- polar orthorhombic (Pca21) HfO2 with Sr on 3.12% of the cation sites and compensating vacancies on 1.56% of the O sites, (001) film at -2% biaxial strain, one quasi-random Hf31SrO63 cell: PBEsol (remark: not checked against measurements) mean static permittivity (at fixed strain) 20.8, static permittivity normal to the film (at fixed strain) 22.1, mean optical permittivity 5.10, static permittivity along the long axis a (at fixed strain) 18.7, static permittivity along b (at fixed strain) 21.8, static permittivity along the polar axis c (at fixed strain) 22.1
- Ti-alloyed polar Pca2₁ ZrO2 with Ti on 25% of cation sites, stress-free, one quasi-random Zr24Ti8O64 cell: r²SCAN+rVV10 mean static permittivity (at fixed strain) 36.8, static permittivity along the long axis a (at fixed strain) 23.0, static permittivity along b (at fixed strain) 41.0, static permittivity along the polar axis c (at fixed strain) 46.5
- tetragonal polymorph of Hf0.5Zr0.5O2 (P42/nmc) with 12.5% of its cation sites taken by Gd and 12.5% by Ta, stress-free, one quasi-random Hf12Zr12Gd4Ta4O64 cell: PBEsol (remark: the same calculation in r2SCAN+rVV10 missed its lab check; the tetragonal cell is distorted, and is tetragonal only on average) mean static permittivity (at fixed strain) 39.5, lowest principal static permittivity (at fixed strain) 25.4, middle principal static permittivity (at fixed strain) 44.1, highest principal static permittivity (at fixed strain) 49.2
- Sb-doped tetragonal (P42/nmc) HfO2 with Sb on 18.8% of cation sites and compensating vacancies on 4.69% of O sites, stress-free, one quasi-random Hf26Sb6O61 cell: HSE06 (remark: the same calculation in r2SCAN+rVV10 missed its lab check; the tetragonal cell is distorted, and is tetragonal only on average) mean static permittivity (at fixed strain) 27.0, lowest principal static permittivity (at fixed strain) 22.3, middle principal static permittivity (at fixed strain) 28.6, highest principal static permittivity (at fixed strain) 30.2
- tetragonal (P42/nmc) HfO2 with Ce on 12.5% of the cation sites, clamped to the polar phase's (001) plane at +2% biaxial strain, in its own lowest orientation, one quasi-random Hf28Ce4O64 cell: PBEsol (remark: the same calculation in r2SCAN+rVV10 missed its lab check; the tetragonal cell is distorted, and is tetragonal only on average) mean static permittivity (at fixed strain) 19.5, static permittivity normal to the film (at fixed strain, with its fourfold axis in the film's plane) 21.0, lowest principal static permittivity (at fixed strain) 15.6, middle principal static permittivity (at fixed strain) 20.8, highest principal static permittivity (at fixed strain) 22.1
- P21/c Hf0.5Zr0.5O2 with 3.12% of the cations replaced by Ba, charge-balanced by O vacancies at 1.56% site concentration, clamped to the polar phase's (111) plane at +1% biaxial strain, in its own lowest orientation, one quasi-random Zr16Hf15BaO63 cell: LDA (remark: not checked against measurements) mean static permittivity (at fixed strain) 19.8, static permittivity normal to the film (at fixed strain, with its long axis at about 55° to the film's normal, its twofold axis at about 55° to the film's normal and the normal within its obtuse angle) 21.1, mean optical permittivity 5.32, lowest principal static permittivity (at fixed strain) 17.5, middle principal static permittivity (at fixed strain) 20.3, highest principal static permittivity (at fixed strain) 21.5
- yttrium–gallium co-doped tetragonal Hf0.5Zr0.5O2 (P42/nmc), on 3.12% and 3.12% of cation sites respectively, with 1.56% of O sites vacant as compensation, stress-free, one quasi-random Hf15Zr15YGaO63 cell: r²SCAN+rVV10 (remark: this method missed its lab check; the tetragonal cell is distorted, and is tetragonal only on average; linear only in small fields) mean static permittivity (at fixed strain) 41.9, lowest principal static permittivity (at fixed strain) 19.2, middle principal static permittivity (at fixed strain) 46.0, highest principal static permittivity (at fixed strain) 60.6
- lanthanum–cerium co-doped tetragonal HfO2 (P42/nmc), on 6.25% and 3.12% of cation sites respectively, with 1.56% of O sites vacant as compensation, stress-free, one quasi-random Hf29La2CeO63 cell: PBEsol (remark: the same calculation in r2SCAN+rVV10 missed its lab check; the tetragonal cell is distorted, and is tetragonal only on average) mean static permittivity (at fixed strain) 30.6, lowest principal static permittivity (at fixed strain) 25.8, middle principal static permittivity (at fixed strain) 29.8, highest principal static permittivity (at fixed strain) 36.1
- Ga-doped rutile TiO2 with 2 Ga replacing Ti and 1 O vacancy per 8 formula units, lowest arrangement found, (110) film clamped to the lattice of IrO2, space group P1, the ideal rutile cell's axes a ≤ b, single domain at 0 K and fixed strain: r²SCAN+rVV10 with PBEsol's Born charges and ε∞ (remark: this method missed its lab check; for one orientation of the dopants; the cell is polar, so this may be a frozen ferroelectric's response; undoped rutile TiO2 comes out much too soft) mean static permittivity 80.0, static permittivity normal to the film 77.4, static permittivity along a 54.4, static permittivity along b 74.4, static permittivity along c 111
- ZrO2, tetragonal, S.G. P42/nmc, 18.8% of cation sites occupied by Ce, stress-free, one quasi-random Zr26Ce6O64 cell: r²SCAN (remark: the same calculation in r2SCAN+rVV10 missed its lab check) mean static permittivity (at fixed strain) 51.7, lowest principal static permittivity (at fixed strain) 22.2, middle principal static permittivity (at fixed strain) 64.1, highest principal static permittivity (at fixed strain) 68.8
- P21/c Hf0.5Zr0.5O2 with 6.25% of the cations replaced by Ga, charge-balanced by O vacancies at 1.56% site concentration, clamped to the polar phase's (001) plane at -2% biaxial strain, in its own lowest orientation, one quasi-random Hf15Zr15Ga2O63 cell: r²SCAN+rVV10 (remark: not checked against measurements) mean static permittivity (at fixed strain) 17.8, static permittivity normal to the film (at fixed strain, with its long axis along the film's normal and its twofold axis in the film's plane) 15.6, mean optical permittivity 4.71, lowest principal static permittivity (at fixed strain) 15.1, middle principal static permittivity (at fixed strain) 18.7, highest principal static permittivity (at fixed strain) 19.7
- Lu-doped tetragonal (P42/nmc) ZrO2 with Lu on 6.25% of cation sites and compensating vacancies on 1.56% of O sites, clamped to the polar phase's (111) plane at -2% biaxial strain, in its own lowest orientation, one quasi-random Zr30Lu2O63 cell: PBEsol (remark: the same calculation in r2SCAN+rVV10 missed its lab check) mean static permittivity (at fixed strain) 38.5, static permittivity normal to the film (at fixed strain, with its fourfold axis at about 55° to the film's normal) 45.8, lowest principal static permittivity (at fixed strain) 21.7, middle principal static permittivity (at fixed strain) 37.9, highest principal static permittivity (at fixed strain) 55.8
- polar orthorhombic (Pca21) Hf0.5Zr0.5O2 with Sc on 12.5% of the cation sites and compensating vacancies on 3.12% of the O sites, (111) film at 0% biaxial strain, one quasi-random Hf14Zr14Sc4O62 cell: r²SCAN (remark: not checked against measurements) mean static permittivity (at fixed strain) 27.2, static permittivity normal to the film (at fixed strain) 26.4, mean optical permittivity 4.78, static permittivity along the long axis a (at fixed strain) 20.5, static permittivity along b (at fixed strain) 25.7, static permittivity along the polar axis c (at fixed strain) 35.3
- tetragonal (P42/nmc) HfO2 with Al on 12.5% of the cation sites and compensating vacancies on 3.12% of the O sites, with the dopants filling adjacent cation planes in turn, normal to the polar phase's a axis, stress-free, Hf28Al4O62 cell: r²SCAN (remark: the same calculation in r2SCAN+rVV10 missed its lab check; the tetragonal cell is distorted, and is tetragonal only on average; the cell is held, and may deform if free) mean static permittivity (at fixed strain) 28.9, lowest principal static permittivity (at fixed strain) 18.1, middle principal static permittivity (at fixed strain) 30.9, highest principal static permittivity (at fixed strain) 37.7
- ZrO2 (polar orthorhombic Pca2₁) doped with Mg on 3.12% of the cation sublattice and charge-balanced by vacancies on 1.56% of O sites, (001) film at -1% biaxial strain, one quasi-random Zr31MgO63 cell: LDA (remark: not checked against measurements) mean static permittivity (at fixed strain) 24.0, static permittivity normal to the film (at fixed strain) 26.6, mean optical permittivity 5.41, static permittivity along the long axis a (at fixed strain) 20.3, static permittivity along b (at fixed strain) 25.0, static permittivity along the polar axis c (at fixed strain) 26.6
- ZrO2 (polar orthorhombic Pca2₁) doped with Ni on 3.12% of the cation sublattice and charge-balanced by vacancies on 1.56% of O sites, stress-free, one quasi-random Zr31NiO63 cell: PBEsol mean static permittivity (at fixed strain) 25.8, static permittivity along the long axis a (at fixed strain) 22.3, static permittivity along b (at fixed strain) 27.9, static permittivity along the polar axis c (at fixed strain) 27.3
- HfO2 with the monoclinic P21/c structure and 6.25% cationic substitution by Ti, clamped to the polar phase's (111) plane at -1% biaxial strain, in its own lowest orientation, one quasi-random Hf30Ti2O64 cell: LDA (remark: not checked against measurements; the monoclinic phase is strongly distorted) mean static permittivity (at fixed strain) 22.3, static permittivity normal to the film (at fixed strain, with its long axis at about 55° to the film's normal, its twofold axis at about 55° to the film's normal and the normal within its acute angle) 20.5, mean optical permittivity 5.09, lowest principal static permittivity (at fixed strain) 15.6, middle principal static permittivity (at fixed strain) 21.6, highest principal static permittivity (at fixed strain) 29.6
- polar orthorhombic (Pca21) ZrO2 with Mg on 3.12% of the cation sites and Ta on 6.25% of the cation sites, stress-free, one quasi-random Zr29Ta2MgO64 cell: LDA mean static permittivity (at fixed strain) 24.8, static permittivity along the long axis a (at fixed strain) 21.5, static permittivity along b (at fixed strain) 27.1, static permittivity along the polar axis c (at fixed strain) 25.7
- HfO2 (polar orthorhombic Pca2₁) doped with Ca on 3.12% of the cation sublattice and charge-balanced by vacancies on 1.56% of O sites, (111) film at +2% biaxial strain, one quasi-random Hf31CaO63 cell: r²SCAN+rVV10 (remark: not checked against measurements) mean static permittivity (at fixed strain) 23.1, static permittivity normal to the film (at fixed strain) 21.9, mean optical permittivity 4.66, static permittivity along the long axis a (at fixed strain) 20.0, static permittivity along b (at fixed strain) 24.7, static permittivity along the polar axis c (at fixed strain) 24.7
- anatase-phase TiO2 with 2 B substituted for Ti and 1 O atom removed in a cell of 16 formula units, lowest arrangement found, stress-free, space group P-1, the ideal anatase cell's axes a ≤ b, single domain at 0 K and fixed strain: PBEsol (remark: the same calculation in r2SCAN+rVV10 missed its lab check) mean static permittivity 34.8, static permittivity along a 41.4, static permittivity along b 39.5, static permittivity along c 23.5
- polar orthorhombic (Pca21) ZrO2 with Pb on 9.38% of the cation sites and compensating vacancies on 4.69% of the O sites, stress-free, one quasi-random Zr29Pb3O61 cell: LDA mean static permittivity (at fixed strain) 27.4, static permittivity along the long axis a (at fixed strain) 23.2, static permittivity along b (at fixed strain) 26.2, static permittivity along the polar axis c (at fixed strain) 32.6
- polar orthorhombic (Pca21) HfO2 with La on 6.25% of the cation sites, compensating vacancies on 1.56% of the O sites and uncompensated vacancies on 1.56% of the O sites, stress-free, one quasi-random Hf30La2O62 cell: HSE06 (remark: not checked against measurements) mean static permittivity (at fixed strain) 22.1, mean optical permittivity 4.61, static permittivity along the long axis a (at fixed strain) 19.4, static permittivity along b (at fixed strain) 23.3, static permittivity along the polar axis c (at fixed strain) 23.7
- P21/c monoclinic HfO2 with 3.12% Y and 3.12% Gd cation-site substitution and 1.56% compensating O-site vacancies, stress-free, one quasi-random Hf30YGdO63 cell: LDA mean static permittivity (at fixed strain) 17.3, lowest principal static permittivity (at fixed strain) 14.4, middle principal static permittivity (at fixed strain) 18.0, highest principal static permittivity (at fixed strain) 19.6
- 8-formula-unit perovskite CaTiO3 cell containing 1 Al in place of Ti and 1 H on interstitial sites, lowest arrangement found, stress-free, space group P1, pseudocubic axes a ≤ b ≤ c, single domain at 0 K and fixed strain: r²SCAN+rVV10 with PBEsol's Born charges and ε∞ (remark: this method missed its lab check; the cell is polar, so this may be a frozen ferroelectric's response; r2SCAN+rVV10 overestimates undoped CaTiO3's permittivity) mean static permittivity 137, static permittivity along a 92.5, static permittivity along b 154, static permittivity along c 165